Simulation summary

* YIn2Sc3N6 (P-3m1): GGA-PBEsol hole eff. mass (directional harmonic avg.) 0.417 m_0, isotropic shear modulus μ (Hill approximation) 116.2 GPa, aggregate Young's modulus Y (VRH) 290.4 GPa, elastic stiffness constant C11 375.6 GPa, elastic stiffness constant C12 111.0 GPa
* CdMg2CaO4 (Cmmm), +3% (001) biaxial strain, out-of-plane dimension fixed: GGA-PBEsol ⟨ε_∞⟩ 4.205, orientationally averaged refractive index in the long-wavelength limit 2.051